Crystal & Symmetry & Functional & Colour CIELAB (L*) & Colour CIELAB (a*) & Colour CIELAB (b*) & Colour CIELAB (C*) \\
\hline
lanthanum nickel silicide (La2Ni5Si4) & Fmmm & DFT (r2SCAN) & 72 & -1 & 2 & 3 \\
tantalum niobium germanide (Ta2NbGe) & Cmcm & DFT (r2SCAN) & 78 & 1 & 0.00 & 1 \\
Pt-Au compound Pt3Au5 & Cmmm & DFT (r2SCAN) & 82 & 2 & 4 & 5 \\
Pd-Au-Zn compound PdAu2Zn3 & P4/mmm & DFT (r2SCAN) & 89 & 7 & 24 & 25 \\